DFT results

Formula  Symmetry  Method  Shear modulus G [GPa]  Young's modulus [GPa]
SbO(PO4)  #15  r²SCAN  52  133
Sc3GeTe2  #166  r²SCAN  45  110
Bi5Cu4S10  #12  r²SCAN  22  57
Y2HgO4  #12  r²SCAN  53  138
MgAgGa  #71  r²SCAN  24  65
hexagonal La2O2S  P-3m1  r²SCAN  53  135
Ba11Mg8Bi14  C2/m  r²SCAN  18  45
SrMg2Ga2N4  #8  r2SCAN+rVV10  76  191
YBiO3  R3c  r²SCAN  27  68
RaNb8O14  #55  r²SCAN  114  286
Y3Te2Se2  #12  r2SCAN+rVV10  31  77
α-Zn2V2O7  C2/c  r2SCAN+D4  32  82
CuAlSnS4  #74  r2SCAN+rVV10  45  116
natroxalate (sodium ethanedioate)  -  r2SCAN+rVV10  20  53
BiGa2Te4  #126  r2SCAN+rVV10  17  41
In2TeSe  #187  r²SCAN  11  26
RbSc3Se4  P63/mmc  r²SCAN  32  82
La2N2S  #15  r²SCAN  55  137
ZrRhGe  Pnma  r²SCAN  87  224
Hf3AlC4  #221  r²SCAN  152  373
BeCdSi2As4  #82  r²SCAN  46  115
Sc6TcBi2  P-62m  r²SCAN  45  111
MgRuF6  R-3  r²SCAN  30  67
Sm3CuSi2  Pnma  r²SCAN  46  115